Calculated properties

LDA gives the neutral point defect $\mathrm{V_{Sc}}$ (4-fold site) in Mg1 Sc4 Se8 Y1 (R3m) (28-atom supercell) a DOS near E$_{F}$ (about ±0.4 eV) of 0.320 states/eV per atom. r²SCAN predicts that the point defect $\mathrm{Co_{Pt}}$ in Pt1 Zn3 (Pmmn) (1 in every 8 substituted) has a DOS near E$_{F}$ (about ±0.4 eV) of 0.297 states/eV per atom. r²SCAN gives Cd2 Ta3 (I4/mmm) a DOS near E$_{F}$ (about ±0.4 eV) of 0.519 states/eV per atom. vdW-DF3-opt2 gives a neutral C interstitial in Si11C (P-4m2) (48-atom cell) a DOS near E$_{F}$ (about ±0.4 eV) of 0.127 states/eV per atom. AM05 gives a neutral Sr vacancy in Sr2CuO2Cl2 (I4/mmm) (35-atom cell) a DOS near E$_{F}$ (about ±0.4 eV) of 0.331 states/eV per atom. r2SCAN+D3(BJ) gives Ge1 Pd9 Ti2 (P4/mmm) a DOS near E$_{F}$ (about ±0.4 eV) of 0.302 states/eV per atom. HSE06 predicts that the neutral point defect $\mathrm{V_{Ga}}$ in Ba2 Ga1 Pd1 Rh1 (P4/nmm) (30-atom supercell) has a DOS near E$_{F}$ (about ±0.4 eV) of 0.390 states/eV per atom. HSEsol gives a neutral Nb-on-W antisite in Ta3NbW2Ru2 (Pmm2) (32-atom cell) a DOS near E$_{F}$ (about ±0.4 eV) of 0.345 states/eV per atom. r²SCAN predicts that Sn substituting for Ta (site 3 of 4) in Ta4Nb2VC7 (R3m) (25% Sn) has a DOS near E$_{F}$ (about ±0.4 eV) of 0.293 states/eV per atom. r2SCAN+SOC predicts that the point defect $\mathrm{Si_{Ge}}$ in Au7 Ge2 K4 (R$\bar{3}$m) (1 in every 4 substituted) has a DOS near E$_{F}$ (about ±0.4 eV) of 0.233 states/eV per atom. PBEsol gives the neutral point defect $\mathrm{O_{i}}$ in Au4 Cu2 Sr3 (C2/m) (27-atom supercell) a DOS near E$_{F}$ (about ±0.4 eV) of 0.343 states/eV per atom. PBEsol predicts that the neutral point defect $\mathrm{V_{Nb}}$ (site 3 of 3) in N3 Nb2 Ti1 (P$\bar{6}$m2) (48-atom supercell) has a DOS near E$_{F}$ (about ±0.4 eV) of 0.363 states/eV per atom. r²SCAN predicts that the point defect $\mathrm{In_{Pd}}$ (next to 4 Al and 8 Pd) in Al1 Pd6 Ta1 (P4/mmm) (1 in every 24 substituted) has a DOS near E$_{F}$ (about ±0.4 eV) of 0.442 states/eV per atom. sX-LDA predicts that the neutral point defect $\mathrm{V_{Al}}$ (next to 3 Al and 7 Mg) in Al5 Ba1 Mg7 (Cm) (26-atom supercell) has a DOS near E$_{F}$ (about ±0.4 eV) of 0.377 states/eV per atom. HSE06 predicts that ScZr4TiSi4 (P4/m) has a DOS near E$_{F}$ (about ±0.4 eV) of 0.614 states/eV per atom. LDA predicts that a neutral In vacancy (next to 1 Ge and 5 S) in In4GeS3 (I4/mmm) (32-atom cell) has a DOS near E$_{F}$ (about ±0.4 eV) of 0.234 states/eV per atom. PBEsol gives Bi3 Co2 Mn1 S6 (C2/m) a DOS near E$_{F}$ (about ±0.4 eV) of 0.532 states/eV per atom, a spin polarization around the Fermi energy of -40.48 %, an isotropic shear modulus μ (Hill approximation) of 17.04 GPa, an E$_{Hill}$ of 48.06 GPa, a frequency of the highest optical mode at Γ in the computed cell of 344.8 cm⁻¹ and a highest spin magnetic moment among all atomic sites of 2.203 μB. PBEsol gives a neutral Mg vacancy in Mg2Ni3B (R-3m) (24-atom cell) a DOS near E$_{F}$ (about ±0.4 eV) of 0.554 states/eV per atom. HSE12s gives the neutral point defect $\mathrm{V_{Cu}}$ in Cu1 Rh1 Zn6 (Pmm2) (32-atom supercell) a DOS near E$_{F}$ (about ±0.4 eV) of 0.256 states/eV per atom. LDA gives a neutral O interstitial in MnGa4Al (I4/mcm) (24-atom cell) a DOS near E$_{F}$ (about ±0.4 eV) of 0.595 states/eV per atom, a spin polarization around the Fermi energy of -9.06 % and a highest spin magnetic moment among all atomic sites of 1.004 μB. rev-vdW-DF2 gives the neutral point defect $\mathrm{V_{Zn}}$ in Al1 Ca1 Cu1 Zn1 (R3m) (32-atom supercell) a DOS near E$_{F}$ (about ±0.4 eV) of 0.439 states/eV per atom. r2SCAN+rVV10 gives Fe1 Pd7 (Fm$\bar{3}$m) a DOS near E$_{F}$ (about ±0.4 eV) of 0.973 states/eV per atom, a spin polarization around the Fermi energy of -48.99 % and a highest spin magnetic moment among all atomic sites of 3.624 μB. HSE06 gives Mn3 Ru1 S6 (R$\bar{3}$) (remark: not the ground state) a DOS near E$_{F}$ (about ±0.4 eV) of 0.304 states/eV per atom, a spin polarization around the Fermi energy of 99.12 % and a highest spin magnetic moment among all atomic sites of 4.176 μB. r²SCAN predicts that Ba2Hg (I4/mmm) has a DOS near E$_{F}$ (about ±0.4 eV) of 0.902 states/eV per atom.